Computed values

LDA predicts that an In_Sb^{×} center (next to 3 B) in monoclinic InB4Sb5 in Cm (supercell of 30 atoms) has a density of states N(E) averaged over approximately E_F ± 0.4 eV of 0.151 states/eV per atom.
r2SCAN+rVV10 gives an O_N center (next to 4 Hf and 2 Zr) in monoclinic Hf3ZrN2 in C2/m (sublattice concentration 1/12) a density of states N(E) averaged over approximately E_F ± 0.4 eV of 0.606 states/eV per atom.
r2SCAN gives a monoclinic CoAg3Cu2(100) slab in C2/m (12.3 Å slab) a density of states N(E) averaged over approximately E_F ± 0.2 eV of 0.357 states/eV per atom, a spin polarization near the Fermi level of -25.01 % and a maximum site-projected spin moment of 1.926 μ_B.
r2SCAN gives an orthorhombic HfPd8Al2(001) slab in Immm (12.2 Å slab) a vacuum work function of 4.70 eV.
r2SCAN predicts that a V_Fe^{×} center in tetragonal Mg2FePd9 in P4/mmm (48-atom cell, μ_i = μ_i(pure element)) has a formation enthalpy of 1.78 eV.
HSEsol predicts that orthorhombic BaMgGe in Cmcm has a computed E_g of 0.20 eV.
N12 predicts that an As_Ge center in trigonal SnGeSi6 in P3m1 (sublattice concentration 1/4) (remark: doubtful: it includes the strain energy of another functional's geometry) has a substitutional energy of 0.45 eV.
r2SCAN predicts that monoclinic IrRuRh3Pt2 in Cm has a computed E_g of 0.00 eV.
HSE06 gives tetragonal MgHfBi in P4/nmm a density of states N(E) averaged over approximately E_F ± 0.2 eV of 0.234 states/eV per atom.
PBEsol predicts that trigonal Nb6CN2 in P-31m has a cell volume per atom of 13.4 Å³/atom.
PBEsol gives a trigonal BaIrAlO6(11-20) slab in P312 (5.1 Å slab) a valence band maximum below the vacuum level of 6.01 eV.
AM05 gives a Na_K^{×} center in rhombohedral KNa2Ag3P2 in R-3m (32-atom cell, μ_i = μ_i(pure element)) (remark: doubtful: it includes the strain energy of another functional's geometry) a formation enthalpy of 0.43 eV.
HSE06 gives an Y_Ca^{×} center in tetragonal CaMg6Y in P4/mmm (32-atom cell, μ_i = μ_i(pure element)) (remark: doubtful: it includes the strain energy of another functional's geometry) a formation enthalpy of -0.27 eV.
HSEsol predicts that orthorhombic SiS2 has a computed largest E_g near the Fermi energy of 3.785 eV and a computed electronic gap between occupied and empty levels of 3.785 eV.
PBEsol+SOC gives a Sb_Si center in orthorhombic CuGaSiO4 in I212121 (sublattice concentration 1/4) a net spin magnetisation per cell of 0.990 μ_B, a maximum site-projected spin moment of 0.346 μ_B and a maximum on-site orbital magnetic moment (absolute value) of 0.037 μ_B.
HSE06 gives a rhombohedral Cd4ZnS4Te(11-20) slab in R3m (8.3 Å slab) an avg. NN distance r_NN of 2.463 Å, a distance between the top and bottom atomic planes of the slab of 7.703 Å and a minimum interatomic distance of 2.269 Å.